Calculated properties

Formula  Case  Theory  Remark  Core-level O 1s binding-energy shift (relative to O bonded to C and Ti in gaseous Ti(OiPr)4) [eV]
amorphous HfO2 with 6.7 OH per nm²  O atom (in C9H21O3Ti; bonded to C and Ti; accepting an H bond from O; one of 2 alike) of the adsorbed product of the step O-H* + Ti(OiPr)4 → O-Ti(OiPr)3* + iPrOH, coverage 0.84 per nm²  PBEsol ΔSCF on r2SCAN+rVV10 geometries  not checked against measurements; one small patch, and a learned potential made the glass; the product may have lower forms  -0.97